DFT results

Within r2SCAN+rVV10, the band of the Si-O stretch of O bonded to Mo and Si (mixed with the Mo-O stretch of O bonded to Mo and Si; one mode per cell) at the reacting site after the step O-MoOCl3* + H2S → O-MoOCl2(SH)* + HCl (earlier: MoOCl4 binds at O-H and loses Cl as HCl) on α-cristobalite SiO2(101) with 4.9 single silanols per nm² (1.6 nm² cell) (remark: such values missed their lab check in r2SCAN+rVV10; the product may have lower forms) is found to have a harmonic wavenumber of 977 cm-1 and a harmonic wavenumber ν̃ of the deuterated analogue (D instead of H) of 977 cm-1.

A gain peak (mostly the rock of CH3 bonded to N; the 3rd highest in wavenumber of 3 such) in the infrared difference spectrum (after less before, reacting groups only, field normal to the surface, 20 cm-1 line width) of the step Hf(NMe2)4 → Hf(NMe2)3* + NMe2* on bare (101̄0) facet of AlN (0.9 nm² supercell) was studied in r2SCAN+rVV10 (remark: the product may have lower forms), where its harmonic wavenumber equals 1081 cm-1.

Within r2SCAN+rVV10, the band of the antisymmetric C-F stretch of CF bonded to C and two F (the higher in wavenumber of 2 such; one mode per cell) at the reacting site after the step OH* + CF3COOH → O2CCF3* + H2O on hydroxylated monoclinic HfO₂(1̄11) with terminal and bridging OH densities of 2.3 and 2.3 nm⁻² respectively (1.3 nm² supercell) (remark: such values missed their lab check in r2SCAN+rVV10; the product may have lower forms) is found to have a harmonic wavenumber of 1218 cm-1 and a harmonic wavenumber ν̃ of the deuterated analogue (D instead of H) of 1218 cm-1.

Within r2SCAN+rVV10, the band of the bend of OH bonded to three La (the lower in wavenumber of 2 such; 5 modes per cell) at the reacting site after the step O-H* + MoO2Cl2 → O-MoO2Cl* + HCl on hexagonal La₂O₃(0001) hydroxylated to 10.0 OH groups per nm² (1.2 nm² supercell) (remark: such values missed their lab check in r2SCAN+rVV10; one of several forms of this termination; the product may have lower forms) is found to have a harmonic freq. (intensity-weighted avg.) of 504 cm-1 and a harmonic wavenumber ν̃ of the deuterated analogue (D instead of H) of 398 cm-1.

Within DFT (PBEsol), nitrogen at a substitutional site complexed with interstitial fluorine (N_Ge–Fᵢ) in Ge (at the measured lattice, charge 0, C1 but nearly Cs symmetry, local vibrational mode: the 2nd highest of 4) (remark: the structure may be metastable in r2SCAN) is found to have a harmonic frequency calculated in the 64-atom host supercell with one k-point of 550 cm-1.

Within RPBE at r2SCAN's lattice, arsenic-site carbon complexed with a gallium-on-arsenic antisite defect (C_As–Ga_As) in GaAs (charge -1, Cs symmetry, local vibrational mode: the highest of 3) (remark: the structure may be metastable in r2SCAN; may depend on the cell's size and k-points) is found to have a harmonic wavenumber of 585 cm-1.

Within r2SCAN+rVV10, the band of the umbrella of CH3 bonded to Si (2 modes per cell) at the reacting site after the step SiMe3* → SiMe2* + Me* (earlier: SiMe3(NMe2) dissociates at its bond to NMe2) on uncovered (111) face of iridium (1.0 nm² supercell) (remark: such values missed their lab check in r2SCAN+rVV10; the product may have lower forms) is found to have a harmonic freq. (intensity-weighted avg.) of 1245 cm-1 and a harmonic wavenumber ν̃ of the deuterated analogue (D instead of H) of 971 cm-1.

The band of the C-C stretch of CH3 bonded to C (the 3rd highest in wavenumber of 3 such; 2 modes per cell) at the reacting site after the step N-H* + Mo(NtBu)2(NMe2)2 → N-Mo(NtBu)2(NMe2)* + HNMe2 on β-Si₃N₄(0001) (NH₂: 6.0 nm⁻², NH: 6.0 nm⁻²) (1.5 nm² supercell) was studied in DFT (PBEsol) (remark: such values missed their lab check in r2SCAN+rVV10; the product may have lower forms), where its harmonic freq. (intensity-weighted avg.) equals 803 cm-1.

The band of the Al-O stretch of OH bonded to two Al and Hf (mixed with the motion of the slab's own bonds; antisymmetric Al-O stretch of OH bonded to two Al; the lower in wavenumber of 2 such; one mode per cell) at the reacting site before the step O-H* + (O)2HfCl2* → (O)3HfCl* + HCl (earlier: HfCl4 binds at O-H and loses Cl as HCl, then the grafted group loses Cl as HCl to another O-H) on hydroxylated α-Al2O3(0001), with 15.3 bridging OH per nm² (1.4 nm² cell) was studied in rev-vdW-DF2 (remark: such values missed their lab check in r2SCAN+rVV10; less sure, as it couples to atoms that were held), where its harmonic wavenumber equals 588 cm-1.

Within rev-vdW-DF2, the band of the symmetric C-H stretch of CH3 bonded to Si (one mode per cell) at the reacting site after the step SiH3CH3(g) → SiH3* + CH3* (at the two atoms of one dimer (bare Si and bare Si)) on otherwise H-covered Si(001)-2×1 (2.4 nm² cell) (remark: the product may have lower forms) is found to have a harmonic wavenumber of 2935 cm-1.

Within HSE06 at r2SCAN's lattice, yttrium-site hafnium complexed with interstitial oxygen (Hf_Y–Oᵢ) in cubic Y₂O₃ (charge -2, C1 symmetry, local vibrational mode: the 3rd highest of 3, mostly of atoms other than the defect's O) (remark: its lab check passed, but had no case like this; may lie within the host's longitudinal optical band) is found to have a harmonic wavenumber of 628 cm-1.

B on Si's site next to O on C's site in 4H-SiC (space group P63mc) (4H polytype, charge +1, Cs symmetry, local vibrational mode: the highest of 2, mostly of atoms other than the defect's B and O, in a phonon gap) was studied in DFT (r2SCAN) (remark: its lab check passed, but had no case like this), where its harmonic wavenumber equals 700 cm-1 and its harmonic wavenumber ν̃ after ¹¹B → ¹⁰B isotope substitution of the defect boron atom equals 701 cm-1.

Gallium-site beryllium complexed with interstitial fluorine (Be_Ga–Fᵢ) in GaN (charge 0, C1 symmetry, local vibrational mode: the 3rd highest of 5, in a phonon gap) was studied in HSE06 at r2SCAN's lattice (remark: its lab check passed, but had no case like this), where its harmonic wavenumber equals 475 cm-1.

The band of the W-F stretch of F bonded to W (one mode per cell) at the reacting site before the step WF5* → WF4* + F* (earlier: WF6 dissociates at its bond to F) on uncovered (110) face of molybdenum (1.1 nm² supercell) was studied in rev-vdW-DF2 (remark: such values missed their lab check in r2SCAN+rVV10), where its harmonic wavenumber equals 594 cm-1.

Within rev-vdW-DF2, the band of the torsion of CH3 bonded to N (mixed with the In-N stretch of N bonded to two C and In; skeletal bend at N bonded to two C and In; one mode per cell) at the reacting site after the step SiMe3(NMe2) → SiMe3* + NMe2* on bare (110) facet of InAs (1.6 nm² supercell) (remark: the product may have lower forms) is found to have a harmonic wavenumber of 300 cm-1.